compound & symmetry & case & functional & calculated band gap [eV] \\
\hline
tetragonal Pt$_{6}$YZr & P4/mmm, tetragonal & - & DFT-HSE06 & 0.00 \\
trigonal BeCd$_{7}$S$_{6}$Se$_{2}$ & P3m1, trigonal & -1% biaxial strain parallel to (11-20) & DFT-HSE06 & 1.72 \\